First-principles data

DFT (r2SCAN) run on LiNbO3-type PbZnO3 finished: distance to the next valence band = 0.00 eV
DFT (r2SCAN) run on orthorhombic TlSr2ScO5 [Ima2, no. 46] finished: distance to the next valence band = 0.00 eV
DFT (r2SCAN) run on triclinic AgH2As3O9 [P-1, no. 2] finished: distance to the next valence band = 0.17 eV
r2SCAN+rVV10 run on FrPrSe4 [P4/nbm] finished: distance to the next valence band = 0.66 eV
DFT (r2SCAN) run on MgO [Ibam] finished: distance to the next valence band = 0.39 eV
DFT (r2SCAN) run on cubic Ce2Ac2O7 [Fd-3m, no. 227] finished: distance to the next valence band = 0.00 eV
DFT (r2SCAN) run on orthorhombic Ba2SrO3 [Fddd, no. 70] finished: distance to the next valence band = 0.00 eV
r2SCAN+rVV10 run on orthorhombic CsCeAuTe3 [Cmcm, no. 63] finished: distance to the next valence band = 0.12 eV
r2SCAN+rVV10 run on monoclinic Ba2TiS4 [P21/m, no. 11] finished: distance to the next valence band = 0.00 eV
DFT (r2SCAN) run on monoclinic CuAs3O8 [C2/m, no. 12] finished: distance to the next valence band = 0.24 eV
r2SCAN+rVV10 run on triclinic BOS [P1, no. 1] finished: distance to the next valence band = 2.64 eV
r2SCAN+rVV10 run on orthorhombic Sr5Sn2P6 [Pbam, no. 55] finished: distance to the next valence band = 0.00 eV
r2SCAN+rVV10 run on trigonal Mg2Ga2Te5 [P-3m1, no. 164] finished: distance to the next valence band = 0.00 eV
r2SCAN+rVV10 run on MnH3C7O3 [P-1] finished: distance to the next valence band = 0.20 eV
DFT (r2SCAN) run on monoclinic Li2PbSiSe2S2 [C2, no. 5] finished: distance to the next valence band = 0.26 eV
DFT (r2SCAN) run on Ag3TeF7 [Cmc21] finished: distance to the next valence band = 0.00 eV
r2SCAN+U run on Ca2W3O8 [Cm] finished: distance to the next valence band = 0.44 eV
r2SCAN+rVV10 run on triclinic C16H32In2N4 [P-1, no. 2] finished: distance to the next valence band = 0.13 eV
r2SCAN+rVV10 run on monoclinic Sr2GeSe4 [P21, no. 4] finished: distance to the next valence band = 0.11 eV
r2SCAN+rVV10 run on orthorhombic CdSe [Pmmn, no. 59] finished: distance to the next valence band = 0.00 eV
r2SCAN+rVV10 run on orthorhombic CsMoO2Cl3 [Imma, no. 74] finished: distance to the next valence band = 0.29 eV
r2SCAN+rVV10 run on triclinic C10H17NO [P-1, no. 2] finished: distance to the next valence band = 0.03 eV
r2SCAN+rVV10 run on monoclinic C10H8O4 [C2/c, no. 15] finished: distance to the next valence band = 0.00 eV
DFT (r2SCAN) run on Rb3Y3PtO8 [R-3m] finished: distance to the next valence band = 0.02 eV